Computed values

Q: What does r²SCAN+rVV10 give for tetragonal La4Zn2O in I4/mmm, #139?
A: The total magnetic moment per atom is 0.0 μB per atom.

Q: What does r²SCAN give for the triclinic AgSe6Br2(011) surface in P-1, #2?
A: The surface energy γ is 0.1 J m-2.

Task: estimate the r²SCAN, from the Fermi surface result for TaBe3 in R-3m.
Answer: mean intraband plasma frequency 3.57 eV

Task: estimate the r²SCAN+rVV10 result for cubic Gd3InO6 in Ia-3, #206.
Answer: formation energy -3.3 eV atom⁻¹

Task: estimate the Meep, on r²SCAN result for bcc Fe in Im-3m, #229.
Answer: image contrast of the mask's dense lines 94.3 % and mask ΔBF between two pitches 16.3 nm

Task: estimate the r²SCAN result for cubic ZrTi3N in Pm-3m, #221.
Answer: V/N 15 Å³ per atom

Task: estimate the r²SCAN result for the (100) surface of sulvanite-type Cu3VTe4 in P-43m.
Answer: ionization potential 4.4 eV

Q: What does r²SCAN give for the orthorhombic YMoN2(103) surface in Pnma, #62?
A: The surface energy γ is 1.8 J m-2.

Q: What does Boltzmann equation in r²SCAN, with K's mass set to 9.8 give for KYBeF6 in P21/m (temperature: 300, mass of: K, mass: 9.8)?
A: The relative coherence contribution to the lattice thermal conductivity at 300 K (BTE, r2SCAN, one element's mass changed) is 38.04 %, the four-phonon scattering fraction for heat-carrying modes at 300 K from the Boltzmann transport equation with r2SCAN and an altered atomic mass for one element is 29.7 %, the phonon mean free path at 50% cumulative lattice thermal conductivity at 300 K (BTE, r2SCAN, one element's mass changed) is 2.4 nm, the BTE-calculated LTC along the a axis at 300 K using r2SCAN with one element assigned a different mass is 1.35 W/mK, the κL along b at 300 K (r2SCAN, phonon BTE, modified mass for one element) is 1.73 W/mK and the c-axis lattice thermal conductivity at 300 K from the Boltzmann transport equation in r2SCAN with the atomic mass of one element altered is 1.10 W/mK.

Q: What does r²SCAN+rVV10 give for HfSBr in R3m?
A: The shear modulus G is 22 GPa and the modulus of elasticity in tension is 57 GPa.

Q: What does Kwant, on bands from HSE06 with spin-orbit coupling give for trigonal SrSnTeO6 in P312, #149 (remark: or less, for an indirect gap, without phonons)?
A: The forward-bias peak tunneling current is -6 log₁₀ of A/cm² and the reverse tunneling current at VR = 0.3 V is -6 log₁₀ of A/cm².

Q: What does PBEsol give for the tetragonal La4In2O(101) surface in I4/mmm, #139 (remark: perhaps lowered by a distortion)?
A: The surface energy γ is 0.8 J m-2.

Q: What does r²SCAN give for orthorhombic La2AgZn3 in Fmmm, #69?
A: The ρ_calc is 6.97 g cm⁻³, the E_hull (compound itself excluded from the hull) is 19 meV per atom, the cohesive energy per atom is 2.88 eV atom⁻¹ and the N(EF) is 0.77 per eV per atom.

Task: estimate the r²SCAN+rVV10 result for orthorhombic InGaAlSb3 in Imm2, #44.
Answer: total magnetic moment per atom 0.0 μB per atom

Task: estimate the derived from AMSET without the carriers' screening of phonons (r²SCAN's bands fitted to HSE06's, with spin-orbit coupling), and from the phonons' Boltzmann equation (r²SCAN+rVV10) result for GaAl4Sb5 in Imm2.
Answer: figure of merit zT at 600 K and optimal hole doping, with κl scaled from its 300 K value 0.12

Q: What does r²SCAN give for the α-Ga2O3(10-11) surface?
A: The surface energy γ is 1.6 J m-2.